Simulation summary

With MACE-MPA-0 (machine-learned potential), we obtain for MgCuO2 (P4/mmm) a formation enthalpy of -1.5 eV/atom.
With RPA@r2SCAN, we obtain for Na2CN2 (C2/m) a formation enthalpy of -0.5 eV/atom.
With GGA-PBEsol, we obtain for TiAuZn (P63/mmc) a formation enthalpy of -0.4 eV/atom.
Calculations on Mg5S2Te3 (I-4m2) with MACE-MPA-0 (machine-learned potential) yield a formation enthalpy of -1.1 eV/atom.